{"formula": "BaAgAs", "sg": "P6₃/mmc", "xc": "PBE+rVV10L", "formation energy [eV per atom]": -0.81}
{"formula": "TmFe₂Ge₂", "sg": "I4/mmm", "xc": "PBE", "remark": "doubtful: the run may have ended in a false, metastable or unconverged electronic or spin state", "formation energy [eV per atom]": -0.37}
{"formula": "NbWSe₂Te₂", "sg": "P3m1", "xc": "PBE", "remark": "doubtful: it includes the strain energy of another functional's geometry", "formation energy [eV per atom]": -0.44}
{"formula": "MnFe₂Ni", "sg": "Pmmm", "xc": "PBE", "formation energy [eV per atom]": 0.05}
{"formula": "CoPtPdNi", "sg": "Pmmm", "xc": "PBE", "remark": "doubtful: it includes the strain energy of another functional's geometry", "formation energy [eV per atom]": 0.01}
{"formula": "CdPbHg2Se4", "sg": "P3m1", "case": "1 + 1 superlattice", "xc": "PBEsol", "formation energy [eV per atom]": -0.29}
{"formula": "HfZr3C2N2", "sg": "Pmm2", "case": "2 + 2 superlattice", "xc": "PBEsol", "formation energy [eV per atom]": -1.50}
{"formula": "CdB", "sg": "P6₃/mmc", "xc": "PET-OMat-S (machine-learned potential)", "formation energy [eV per atom]": 0.53}
{"formula": "half-Heusler TiNiSi", "xc": "LDA", "formation energy [eV per atom]": -0.84}
{"formula": "Cd₂SSe", "sg": "P-4m2", "xc": "PBE", "formation energy [eV per atom]": -0.62}
{"formula": "CsCaYTe₃", "sg": "Cmcm", "xc": "MACE-MPA-0 (machine-learned potential)", "formation energy [eV per atom]": -1.37}
{"formula": "NbWGe₂Si₂", "sg": "Cmmm", "xc": "PBE", "formation energy [eV per atom]": -0.23}
{"formula": "2H-CuAlO2", "sg": "P63/mmc", "xc": "LDA", "remark": "doubtful: it includes the strain energy of another functional's geometry", "formation energy [eV per atom]": -2.34}
{"formula": "Hf₂WMoSi₄", "sg": "Pmm2", "xc": "PBE", "remark": "doubtful: it includes the strain energy of another functional's geometry", "formation energy [eV per atom]": -0.26}
{"formula": "Mg₂RbAgF₆", "sg": "P4/mmm", "case": "(2,2) superlattice", "xc": "PBE", "formation energy [eV per atom]": -2.87}
{"formula": "B1 cesium chloride", "expt.": "CsCl (CsCl type, Pm-3m): formation enthalpy = -433 kJ/mol (298 K)", "xc": "PBEsol", "formation energy [eV per atom]": -2.01}
{"formula": "Pb2HfZrO6", "sg": "P4mm", "case": "1 + 1 superlattice", "xc": "SevenNet-l3i5 (machine-learned potential)", "formation energy [eV per atom]": -2.49}
{"formula": "NiCuAl₂", "sg": "P4/mmm", "xc": "r2SCAN", "remark": "doubtful: it includes the strain energy of another functional's geometry", "formation energy [eV per atom]": -0.48}
{"formula": "PtNiGeSi", "sg": "Pm", "xc": "MACE-MPA-0 (machine-learned potential)", "formation energy [eV per atom]": -0.49}
{"formula": "GaAlSb₂", "sg": "R3m", "xc": "PBEsol", "remark": "doubtful: it includes the strain energy of another functional's geometry", "formation energy [eV per atom]": -0.11}
{"formula": "tungsten ditelluride", "case": "2D sheet", "xc": "PET-OMat-S (machine-learned potential)", "remark": "doubtful: it includes the strain energy of another functional's geometry", "formation energy [eV per atom]": -0.08}
{"formula": "CoNiCu", "sg": "Imm2", "xc": "PBEsol", "formation energy [eV per atom]": 0.09}
{"formula": "Sn₂Ge₂S₃Se₄Te", "sg": "P3m1", "case": "(2,2) superlattice", "xc": "LDA", "remark": "doubtful: it includes the strain energy of another functional's geometry", "formation energy [eV per atom]": -0.23}
{"formula": "SbGaSe₂Te", "case": "2D sheet", "xc": "LDA", "remark": "doubtful: it includes the strain energy of another functional's geometry", "formation energy [eV per atom]": -0.20}